Computed values

Q: What does PBE+D3(BJ) give for the 2H-ZnS(10-10) surface (6.6 Å thick) (remark: doubtful: it includes the strain energy of another functional's geometry)?
A: The surface energy per unit area is 0.62 J/m².

Task: estimate the DFT-PBEsol result for the (0001) surface of α-quartz GeO2 (P3221) (5.6 Å film) (remark: doubtful: it includes the strain energy of another functional's geometry).
Answer: surface energy per unit area 1.82 J/m²

Task: estimate the DFT-r2SCAN result for the orthorhombic Cu2GeSe3(010) surface (No. 44) (11.9 Å thick) (remark: doubtful: it includes the strain energy of another functional's geometry).
Answer: surface energy per unit area 0.31 J/m²

Q: What does PET-MAD-S 1.6 (machine-learned potential) give for the Ca3In2As4(001) surface (No. 58) (6.5 Å thick)?
A: The surface energy per unit area is 0.94 J/m².

Task: estimate the DFT-PBEsol result for the CdAl(10-10) surface (No. 166) (3.4 Å thick).
Answer: surface energy per unit area 0.75 J/m²

Q: What does DFT-r2SCAN give for the hcp Al(10-10) surface (No. 194) (9.8 Å thick) (remark: doubtful: it includes the strain energy of another functional's geometry)?
A: The surface energy per unit area is 0.90 J/m².
Experimentally, Al (Fm-3m) has a mean surface energy of 0.98 J/m² (solid-vapor surface).

Q: What does EAM (force field) give for the (010) surface of TiAl2 (Cmmm) (12.0 Å film)?
A: The surface energy per unit area is 1.09 J/m².

Q: What does DFT (LDA) give for the Ni4As3Bi(100) surface (No. 44) (5.5 Å thick) (remark: doubtful: it includes the strain energy of another functional's geometry)?
A: The surface energy per unit area is 1.21 J/m².

Task: estimate the DFT-PBEsol result for the NiCuSb2(10-10) surface (No. 164) (7.0 Å thick).
Answer: surface energy per unit area 0.85 J/m²

Q: What does DFT-PBE give for the Zr4PtZn(100) surface (No. 12) (16.1 Å thick) (remark: doubtful: it includes the strain energy of another functional's geometry)?
A: The surface energy per unit area is 2.23 J/m².

Q: What does DFT-PBE give for the HfTiN(010) surface (No. 65) (11.2 Å thick) (remark: doubtful: it includes the strain energy of another functional's geometry)?
A: The surface energy per unit area is 2.64 J/m².

Task: estimate the PW91 result for the (001) surface of MgO (Fm-3m) (6.3 Å film).
Answer: surface energy per unit area 0.90 J/m²
When the (001) surface of MgO (Fm-3m) is measured, the surface energy is 1.2 J/m² ((001) face, extrapolated to 0 K, cleavage or contact angle).

Task: estimate the DFT (LDA) result for the Ag2In(11-20) surface (No. 160) (9.1 Å thick).
Answer: surface energy per unit area 0.82 J/m²

Q: What does MACE-MPA-0 (machine-learned potential) give for the AlPb(100) surface (No. 12) (15.8 Å thick)?
A: The surface energy per unit area is 0.38 J/m².

Q: What does DFT-PBE give for the B2 CoAl(110) surface (8.1 Å thick)?
A: The surface energy per unit area is 2.17 J/m².

Q: What does DFT-PBE give for the dhcp Pd(10-10) surface (No. 194) (4.7 Å thick) (remark: doubtful: it includes the strain energy of another functional's geometry)?
A: The surface energy per unit area is 1.47 J/m².
As measured, Pd (fcc, Fm-3m) has a mean surface energy of 2.1 J/m².